Calculated properties

Compound; Symmetry; System; Theory; Remark; Average Fermi velocity [×10⁵ m/s]
eta-AuSn4; Ccce; r2SCAN structure, axes c < a < b; r2SCAN meta-GGA; -; 9.03
La1 Ru3 Si2; P6/mmm, No. 191; DFT-r2SCAN optimised crystal structure; r2SCAN meta-GGA; -; 4.17
C1 Lu5 Si3; P6₃/mcm, No. 193; DFT-r2SCAN optimised crystal structure; HSE06 hybrid DFT; -; 3.28
Cu4 Se3 Tl1; P4/mmm, No. 123; DFT-r2SCAN optimised crystal structure; r2SCAN meta-GGA; -; 3.66
Mg4 P6 Rh7; Im3̄m, No. 229; DFT-r2SCAN optimised crystal structure; LAK; -; 3.79
Al3 C4 Y5; P4/mbm, No. 127; DFT-r2SCAN optimised crystal structure; r2SCAN+SOC; -; 3.25
Ca3Pd2; R-3; r2SCAN structure; GGA-PBEsol; -; 4.39
B1 Ge3 Ta5; P6₃/mcm, No. 193; DFT-r2SCAN optimised crystal structure; HSE06 hybrid DFT; -; 5.23
Au1 Ba1 Sn3; I4mm, No. 107; DFT-r2SCAN optimised crystal structure; r2SCAN meta-GGA; -; 10.5
Mo3 N1 Ni2; P4₁32, No. 213; DFT-r2SCAN optimised crystal structure; GGA-PBEsol; -; 1.84
C1 Ga1 Sc3; Pm3̄m, No. 221; DFT-r2SCAN optimised crystal structure; HSE06 hybrid DFT; its Fermi surface is small, so slight doping could change this greatly; 3.20
MgAg2In; Fm-3m; r2SCAN structure; LAK; the lattice has imaginary phonons at 295 K in one or more functionals; 14.8
La1 Ni2 Sn2; I4/mmm, No. 139; DFT-r2SCAN optimised crystal structure; r2SCAN+SOC; -; 5.25
Ge1 Lu1 Pd2; Pnma, No. 62; r²SCAN geometry, cell setting with c < b < a; r2SCAN meta-GGA; -; 4.20
La1 P1 Pd1; P6₃/mmc, No. 194; DFT-r2SCAN optimised crystal structure; r2SCAN+SOC; -; 4.44
Al3 Cu1 La1; I4mm, No. 107; DFT-r2SCAN optimised crystal structure; LAK; -; 7.97
Pt2 Si2 Y1; P4/nmm, No. 129; DFT-r2SCAN optimised crystal structure; HSE06 hybrid DFT; -; 7.26
Ge1 Pd1 Ti1; Pnma, No. 62; crystal structure from r2SCAN, cell edges b, a, c in order of increasing length; r2SCAN+SOC; its Fermi surface is small, so slight doping could change this greatly; 2.13
Cd2 Pd1 Sr1; Cmcm, No. 63; r2SCAN-optimized geometry with lattice parameters a < c < b; r2SCAN meta-GGA; -; 6.67
Ca4Rh3H12; Im-3m; r2SCAN structure; HSE06 hybrid DFT; -; 9.63
C16 Zr₂Ni; I4/mcm, No. 140; DFT-r2SCAN optimised crystal structure; GGA-PBEsol; -; 2.75
Hf2Al; I4/mcm; r2SCAN structure; r2SCAN+SOC; -; 3.72
Zr2SbP; P63/mmc; r2SCAN structure; HSE06 hybrid DFT; -; 5.59
D022 Al3V; I4/mmm; r2SCAN structure; r2SCAN meta-GGA; -; 2.68